First-principles data

formula & space group & case & method & remark & result \\
\hline
MgPt3Ga3 & Ia-3d & - & r²SCAN & - & magnetic moment per atom 0.00 μB per atom \\
Au$_{3}$In$_{4}$La & P4/mmm, no. 123 & - & r2SCAN+rVV10 & - & mass density 10.52 g/cc; energy above the convex hull of competing phases 1 meV atom⁻¹; cohesive energy per atom 3.82 eV/atom; total DOS at the Fermi energy 0.40 per eV per atom \\
Co$_{6}$V$_{7}$ & R$\bar{3}$m, no. 166 & - & r²SCAN & - & mass density 7.74 g/cc; energy above the convex hull of competing phases 73 meV atom⁻¹; cohesive energy per atom 4.78 eV/atom; total DOS at the Fermi energy 0.99 per eV per atom \\
GaO$_{4}$Ru & P2$_{1}$/c, no. 14 & (11$\bar{1}$)-oriented surface & r²SCAN & - & ionization potential (IP) 7.01 eV \\
Al$_{6}$Fe$_{5}$ & I4/mmm, no. 139 & double counting: fixed, bands: r2scan, kelvin: 600 & r2SCAN+DMFT at 600 K with a fixed double counting, paramagnetic, with an assumed rate for phonons & with mostly assumed scattering & DMFT-calculated specific electrical resistance at 600 K 60 micro-ohm cm \\
NiPZr$_{2}$ & P2$_{1}$/m, no. 11 & - & r²SCAN & - & heat of formation -1.08 eV/atom \\
MgZr5Ru6 & Immm & (121) surface & r²SCAN & - & vacuum work function 3.70 eV \\
LaCu2O4 & C2/c & - & r2SCAN+U & - & mass density 6.49 g/cc; energy above the convex hull of competing phases -21 meV atom⁻¹ \\